* Zn4Te3Se (space group P-43m): DFT (LDA) (remark: doubtful) total (electronic + ionic) dielectric constant 11.3